Calculations on TiNbC2 (R-3m) with PBEsol yield a lattice constant a of 3.095 angstrom, a cell length c of 15.12 angstrom, a density of 6.542 g/cm^3, a mean nearest-neighbour (NN) spacing of 2.178 angstrom and a minimum interatomic distance of 2.169 angstrom.

Calculations on Zr₆CN₅ (C2/m) with LDA yield a lattice constant a of 10.68 angstrom, a cell parameter along the b axis of 3.221 angstrom, a cell length c of 9.090 angstrom, a density of 7.389 g/cm^3, a mean nearest-neighbour (NN) spacing of 2.264 angstrom and a cell angle beta (conventional cell) of 115.2 degrees.

With PBE+D3(BJ), we obtain for Sn-site Ta (site 2 of 2) in Sn₂Ti₂S₇Se (P3m1) (site fraction 1/6) a lattice constant a of 3.538 angstrom, a cell length c of 23.10 angstrom, an average of the 6 shortest interatomic distances from the doping site of 2.455 angstrom and a volumetric strain based on volume per atom of -0.392 %.

With PBE, we obtain for As-site Ge (site 2 of 5) in Al₆As₅Sb (P3m1) (site fraction 1/20) a lattice constant a of 4.101 angstrom, a cell length c of 20.26 angstrom, an average of the 4 shortest interatomic distances from the doping site of 2.450 angstrom and a volumetric strain based on volume per atom of -0.056 %.